Computed values

SnCo$_{2}$Mn [Fm$\bar{3}$m, no. 225], +1.5% biaxial strain in the (001) plane by PBEsol+SOC => magnetic moment 1.3 μB/atom [observed: unstrained SnCo2Mn (Fm-3m): saturation moment per atom 1.24 μB (low temperature compared to Tc, SQUID magnetometry)]